Computed values

MgIrPdGa (Pmmm) by r2SCAN -> interband part of Im ε(ω) at a photon energy of 0.5 eV 32, interband part of Im ε(ω) at a photon energy of 0.75 eV 26, interband part of Im ε(ω) at a photon energy of 1 eV 26, interband part of Im ε(ω) at a photon energy of 1.25 eV 25, interband part of Im ε(ω) at a photon energy of 1.5 eV 18, interband part of Im ε(ω) at a photon energy of 2 eV 14
BaRh3Ge2 (Imma) by r2SCAN -> interband part of Im ε(ω) at a photon energy of 3 eV 8.9, interband part of Im ε(ω) at a photon energy of 5 eV 7.2
tetragonal Hf$_5$InRu$_4$ (P4/mmm) by r2SCAN -> interband part of Im ε(ω) at a photon energy of 0.5 eV 64, interband part of Im ε(ω) at a photon energy of 0.75 eV 39, interband part of Im ε(ω) at a photon energy of 1 eV 39, interband part of Im ε(ω) at a photon energy of 1.25 eV 28, interband part of Im ε(ω) at a photon energy of 1.5 eV 30, interband part of Im ε(ω) at a photon energy of 2 eV 24
Ca5ScMg6 (Immm) by r2SCAN -> interband part of Im ε(ω) at a photon energy of 3 eV 6.5, interband part of Im ε(ω) at a photon energy of 5 eV 2.4
orthorhombic CaGa$_5$Ir$_2$ (Immm) by r2SCAN -> interband part of Im ε(ω) at a photon energy of 0.5 eV 48, interband part of Im ε(ω) at a photon energy of 0.75 eV 43, interband part of Im ε(ω) at a photon energy of 1 eV 40, interband part of Im ε(ω) at a photon energy of 1.25 eV 29, interband part of Im ε(ω) at a photon energy of 1.5 eV 23, interband part of Im ε(ω) at a photon energy of 2 eV 16
monoclinic ordered YTe$_{0.25}$Se$_{0.5}$S$_{0.25}$ (P2/m) by r2SCAN -> interband part of Im ε(ω) at a photon energy of 3 eV 2.5, interband part of Im ε(ω) at a photon energy of 5 eV 7.2
cubic Fe$_2$MnRu (F-43m) by r2SCAN -> interband part of Im ε(ω) at a photon energy of 3 eV 20, interband part of Im ε(ω) at a photon energy of 5 eV 8.3
monoclinic Ca$_2$SnZn (P2$_1$/m) by r2SCAN -> interband part of Im ε(ω) at a photon energy of 3 eV 9.2, interband part of Im ε(ω) at a photon energy of 5 eV 5.7
orthorhombic CaLa$_2$N$_2$ (Immm) by r2SCAN -> interband part of Im ε(ω) at a photon energy of 3 eV 5.4, interband part of Im ε(ω) at a photon energy of 5 eV 7.2
orthorhombic Ag$_4$BaLa (Pmmm) by r2SCAN -> interband part of Im ε(ω) at a photon energy of 3 eV 5.6, interband part of Im ε(ω) at a photon energy of 5 eV 5.1
tetragonal Cu$_2$Pd$_9$W (P4/mmm) by r2SCAN -> interband part of Im ε(ω) at a photon energy of 0.5 eV 91, interband part of Im ε(ω) at a photon energy of 0.75 eV 80, interband part of Im ε(ω) at a photon energy of 1 eV 60, interband part of Im ε(ω) at a photon energy of 1.25 eV 47, interband part of Im ε(ω) at a photon energy of 1.5 eV 43, interband part of Im ε(ω) at a photon energy of 2 eV 27
Fe5AlSi4 (P4/mmm) by r2SCAN -> interband part of Im ε(ω) at a photon energy of 3 eV 15, interband part of Im ε(ω) at a photon energy of 5 eV 6.9
orthorhombic CaLa$_3$S$_4$ (Cmmm) by r2SCAN -> interband part of Im ε(ω) at a photon energy of 3 eV 1.5, interband part of Im ε(ω) at a photon energy of 5 eV 3.7
tetragonal Ca$_2$La$_2$NSb$_2$ (I4/mmm) by r2SCAN+rVV10 -> interband part of Im ε(ω) at a photon energy of 3 eV 8.8, interband part of Im ε(ω) at a photon energy of 5 eV 7.7
tetragonal P$_2$Pd$_2$Sr (I4/mmm) by r2SCAN -> interband part of Im ε(ω) at a photon energy of 0.5 eV 12, interband part of Im ε(ω) at a photon energy of 0.75 eV 9.2, interband part of Im ε(ω) at a photon energy of 1 eV 11, interband part of Im ε(ω) at a photon energy of 1.25 eV 13, interband part of Im ε(ω) at a photon energy of 1.5 eV 11, interband part of Im ε(ω) at a photon energy of 2 eV 13
Zr3TiAs2P2 (P3m1) by r2SCAN -> interband part of Im ε(ω) at a photon energy of 3 eV 13, interband part of Im ε(ω) at a photon energy of 5 eV 9.0
tetragonal HfTi$_8$ (I4/mmm) by r2SCAN -> interband part of Im ε(ω) at a photon energy of 3 eV 18, interband part of Im ε(ω) at a photon energy of 5 eV 6.0
LaSc2Co (P4/mmm) by r2SCAN -> interband part of Im ε(ω) at a photon energy of 0.5 eV 31, interband part of Im ε(ω) at a photon energy of 0.75 eV 28, interband part of Im ε(ω) at a photon energy of 1 eV 33, interband part of Im ε(ω) at a photon energy of 1.25 eV 28, interband part of Im ε(ω) at a photon energy of 1.5 eV 30, interband part of Im ε(ω) at a photon energy of 2 eV 20
Ag6Au5Bi (Cmmm) by r2SCAN -> interband part of Im ε(ω) at a photon energy of 0.5 eV 174, interband part of Im ε(ω) at a photon energy of 0.75 eV 80, interband part of Im ε(ω) at a photon energy of 1 eV 48, interband part of Im ε(ω) at a photon energy of 1.25 eV 31, interband part of Im ε(ω) at a photon energy of 1.5 eV 20, interband part of Im ε(ω) at a photon energy of 2 eV 10
CaAl7 (Fm-3m) by r2SCAN -> interband part of Im ε(ω) at a photon energy of 3 eV 10, interband part of Im ε(ω) at a photon energy of 5 eV 2.7
Sc4Al3Ge (Pmm2) by r2SCAN -> interband part of Im ε(ω) at a photon energy of 0.5 eV 56, interband part of Im ε(ω) at a photon energy of 0.75 eV 33, interband part of Im ε(ω) at a photon energy of 1 eV 20, interband part of Im ε(ω) at a photon energy of 1.25 eV 17, interband part of Im ε(ω) at a photon energy of 1.5 eV 17, interband part of Im ε(ω) at a photon energy of 2 eV 13
orthorhombic NbPdPt$_2$ (Pmmn) by r2SCAN -> interband part of Im ε(ω) at a photon energy of 3 eV 30, interband part of Im ε(ω) at a photon energy of 5 eV 9.5
orthorhombic CuSc$_3$Zn$_2$ (Cmmm) by r2SCAN -> interband part of Im ε(ω) at a photon energy of 0.5 eV 24, interband part of Im ε(ω) at a photon energy of 0.75 eV 9.5, interband part of Im ε(ω) at a photon energy of 1 eV 7.2, interband part of Im ε(ω) at a photon energy of 1.25 eV 12, interband part of Im ε(ω) at a photon energy of 1.5 eV 14, interband part of Im ε(ω) at a photon energy of 2 eV 13
trigonal H$_3$Tb (P-3c1) by r2SCAN -> interband part of Im ε(ω) at a photon energy of 3 eV 7.0, interband part of Im ε(ω) at a photon energy of 5 eV 6.2